First-principles data

* CuS$_2$Se$_3$Y$_6$ (C2/m, monoclinic), nitrogen substituting for sulfur (N$_\text{S}$), 1 in every 8 substituted: DFT-HSE06 (remark: doubtful: it includes the strain energy of another functional's geometry) substitution energy E$_{sub}$ 1.80 eV